compound & symmetry & case & theory & real part of the refractive index at 589 nm including spin-orbit effects (provided the direct gap exceeds the photon energy) & Δn at 589 nm (with SOC, for hν < direct Eg) \\
\hline
orthorhombic LiCu2I3 & Imm2, no. 44 & gap: HSE06, wavelength: 589, thickness: 500 & PBE with spin-orbit coupling, by independent particles and with the shift to HSE06's gap, at 589 nm & 2.24 & 0.032 \\